Computed values

| Crystal | Symmetry | Case | experiment | Method | Remark | Result |
|---|---|---|---|---|---|---|
| AgIn2AsTe2 | Cc | temperature: 300 | - | r²SCAN+rVV10 | - | lattice thermal conductivity in its best direction at 300 K by the Boltzmann equation in r2SCAN 2.17 W/(m K); mean lattice thermal conductivity with one isotope of each element at 300 K by the Boltzmann equation in r2SCAN 1.93 W/(m K); share of the heat-carrying phonons' scattering that is by four-phonon collisions at 300 K by the Boltzmann equation in r2SCAN 25.4 %; free path beyond which half of the heat is carried at 300 K by the Boltzmann equation in r2SCAN 110.3 nm; lattice thermal conductivity along a at 300 K by the Boltzmann equation in r2SCAN 2.15 W/(m K); lattice thermal conductivity along b at 300 K by the Boltzmann equation in r2SCAN 1.61 W/(m K) |
| ordered Cd0.2Zn0.8Te | P3m1 | - | - | r2SCAN | - | lattice thermal conductivity in its best direction at 300 K by the Boltzmann equation in r2SCAN 7.32 W/(m K) |
| HfNdSbO6 | P312 | - | - | r2SCAN | - | lattice thermal conductivity in its best direction at 300 K by the Boltzmann equation in r2SCAN 7.69 W/(m K) |
| BaW2O6 | C2/m | - | - | r2SCAN | - | lattice thermal conductivity in its best direction at 300 K by the Boltzmann equation in r2SCAN 6.62 W/(m K) |
| Mg2PN3 | Cmc2_1 | - | - | r2SCAN | - | lattice thermal conductivity in its best direction at 300 K by the Boltzmann equation in r2SCAN 31.63 W/(m K) |
| MoZr3N6 | Cmc2_1 | - | - | r2SCAN | - | lattice thermal conductivity in its best direction at 300 K by the Boltzmann equation in r2SCAN 7.83 W/(m K) |
| Ga4AlSb5 | Imm2 | - | - | r²SCAN+rVV10 | - | lattice thermal conductivity in its best direction at 300 K by the Boltzmann equation in r2SCAN 35.52 W/(m K) |
| In4ZnP4S | R3m | - | - | r²SCAN+rVV10 | - | lattice thermal conductivity in its best direction at 300 K by the Boltzmann equation in r2SCAN 12.63 W/(m K); rise in the lattice thermal conductivity in r2SCAN with dispersion forces at 300 K with one isotope of each element 0.88 % |
| Ca7Ge3N2 | C2/m | temperature: 300 | - | r2SCAN | without scattering by electrons; metallic, and in good metals electrons carry most of the heat; the lattice part leaves out scattering by electrons, so may be too high | lattice thermal conductivity in its best direction at 300 K by the Boltzmann equation in r2SCAN 1.85 W/(m K); mean lattice thermal conductivity with one isotope of each element at 300 K by the Boltzmann equation in r2SCAN 1.62 W/(m K); lattice thermal conductivity along a at 300 K by the Boltzmann equation in r2SCAN 1.85 W/(m K); lattice thermal conductivity along b at 300 K by the Boltzmann equation in r2SCAN 1.73 W/(m K); lattice thermal conductivity along c at 300 K by the Boltzmann equation in r2SCAN 1.29 W/(m K) |
| ordered MgTe0.5Se0.5 | R3m | - | - | r2SCAN | - | lattice thermal conductivity in its best direction at 300 K by the Boltzmann equation in r2SCAN 14.11 W/(m K) |
| chalcopyrite lithium indium telluride | - | - | - | r²SCAN+rVV10 | - | lattice thermal conductivity in its best direction at 300 K by the Boltzmann equation in r2SCAN 5.24 W/(m K) |
| ZnCa3O4 | R-3c | - | - | r2SCAN | - | lattice thermal conductivity in its best direction at 300 K by the Boltzmann equation in r2SCAN 2.34 W/(m K) |
| Ruddlesden-Popper strontium orthotitanate | - | - | - | r2SCAN | - | lattice thermal conductivity in its best direction at 300 K by the Boltzmann equation in r2SCAN 6.57 W/(m K) |
| MgCu2SiSeS3 | Pmn2_1 | temperature: 300 | - | r2SCAN | - | lattice thermal conductivity in its best direction at 300 K by the Boltzmann equation in r2SCAN 4.26 W/(m K); mean lattice thermal conductivity with one isotope of each element at 300 K by the Boltzmann equation in r2SCAN 3.72 W/(m K); share of the heat-carrying phonons' scattering that is by four-phonon collisions at 300 K by the Boltzmann equation in r2SCAN 12.7 %; free path beyond which half of the heat is carried at 300 K by the Boltzmann equation in r2SCAN 136.3 nm; lattice thermal conductivity along a at 300 K by the Boltzmann equation in r2SCAN 4.26 W/(m K); lattice thermal conductivity along b at 300 K by the Boltzmann equation in r2SCAN 2.95 W/(m K) |
| AlZn2AgTe4 | I-42m | - | - | r²SCAN+rVV10 | - | lattice thermal conductivity in its best direction at 300 K by the Boltzmann equation in r2SCAN 4.67 W/(m K); rise in the lattice thermal conductivity in r2SCAN with dispersion forces at 300 K with one isotope of each element 1.17 % |
| ZrSnTe4 | Cmc21 | - | - | r²SCAN+rVV10 | - | lattice thermal conductivity in its best direction at 300 K by the Boltzmann equation in r2SCAN 5.93 W/(m K) |
| Bi2CaO6 | P-31m | - | - | r2SCAN | - | lattice thermal conductivity in its best direction at 300 K by the Boltzmann equation in r2SCAN 8.22 W/(m K) |
| MgCdSn2P4 | I-4 | - | - | r2SCAN | - | lattice thermal conductivity in its best direction at 300 K by the Boltzmann equation in r2SCAN 15.65 W/(m K) |
| zirconia (ZrO2) | P4_2/nmc | temperature: 300, grain: 1 | thermal conductivity = 3 W/(m K) (tetragonal, ceramic, yttria-stabilised (Y-TZP)) | r2SCAN | - | lattice thermal conductivity in its best direction at 300 K by the Boltzmann equation in r2SCAN 6.04 W/(m K); mean lattice thermal conductivity with one isotope of each element at 300 K by the Boltzmann equation in r2SCAN 5.49 W/(m K); share of the heat-carrying phonons' scattering that is by four-phonon collisions at 300 K by the Boltzmann equation in r2SCAN 12.6 %; free path beyond which half of the heat is carried at 300 K by the Boltzmann equation in r2SCAN 2.9 nm; lattice thermal conductivity along a at 300 K by the Boltzmann equation in r2SCAN 6.04 W/(m K); lattice thermal conductivity along b at 300 K by the Boltzmann equation in r2SCAN 6.04 W/(m K) |
| β-hafnium molybdate | - | - | - | r²SCAN+rVV10 | - | lattice thermal conductivity in its best direction at 300 K by the Boltzmann equation in r2SCAN 3.14 W/(m K) |
| TmGaO3 | P63cm | - | - | r2SCAN | - | lattice thermal conductivity in its best direction at 300 K by the Boltzmann equation in r2SCAN 17.66 W/(m K); rise in the lattice thermal conductivity in r2SCAN at 300 K with one isotope of each element 0.72 % |
| GaCdSbS | R3m | - | - | r²SCAN+rVV10 | - | lattice thermal conductivity in its best direction at 300 K by the Boltzmann equation in r2SCAN 12.75 W/(m K) |
| ordered ZnSe0.75S0.25 | I-42m | temperature: 300 | - | r²SCAN+rVV10 | - | lattice thermal conductivity in its best direction at 300 K by the Boltzmann equation in r2SCAN 17.55 W/(m K); mean lattice thermal conductivity with one isotope of each element at 300 K by the Boltzmann equation in r2SCAN 17.80 W/(m K); share of the heat-carrying phonons' scattering that is by four-phonon collisions at 300 K by the Boltzmann equation in r2SCAN 15.0 %; free path beyond which half of the heat is carried at 300 K by the Boltzmann equation in r2SCAN 290.4 nm; lattice thermal conductivity along a at 300 K by the Boltzmann equation in r2SCAN 16.86 W/(m K); lattice thermal conductivity along b at 300 K by the Boltzmann equation in r2SCAN 16.86 W/(m K) |
| ordered CdTe0.5Se0.5 | P-4m2 | - | - | r²SCAN+rVV10 | - | lattice thermal conductivity in its best direction at 300 K by the Boltzmann equation in r2SCAN 3.57 W/(m K) |